DFT results

r²SCAN predicts that the 36 Ga atoms in amorphous 1:3:2 indium-gallium-zinc oxide (defect-free, melt-quenched sample 3) (remark: not checked against measurements; a learned potential made the glass) has a one-sigma scatter of initial-state 1s BE shifts among Ga atoms of 0.24 eV, a most negative Ga 1s core-level binding-energy shift from the average (initial-state approximation) of -0.53 eV and a max. initial-state Ga 1s BE shift (vs. the mean of these Ga atoms) of 0.44 eV.
r²SCAN gives the 18 Ga atoms in amorphous 2:1:1 indium-gallium-zinc oxide (defect-free, melt-quenched sample 5) (remark: not checked against measurements; a learned potential made the glass) a one-sigma scatter of initial-state 1s BE shifts among Ga atoms of 0.22 eV, a most negative Ga 1s core-level binding-energy shift from the average (initial-state approximation) of -0.64 eV and a max. initial-state Ga 1s BE shift (vs. the mean of these Ga atoms) of 0.25 eV.